Formula	Symmetry	System	Functional	Remark	Result
CdHg3SeTe3	Pmm2	-	r²SCAN	doubtful: it includes the strain energy of another functional's geometry	formation energy -0.3 eV/atom
Ti4PtSi3	Pm	-	MACE-MPA-0 (machine-learned potential)	-	formation energy -0.8 eV/atom
Lu3InN4	I4/mmm	-	optB86b-vdW	-	mean electron effective mass 0.23 m_e
TaTi3Si4	Pmmm	biaxially strained by -0.8% in the (001) plane	PET-OMAD-S (machine-learned potential)	-	volume 14 Å³/atom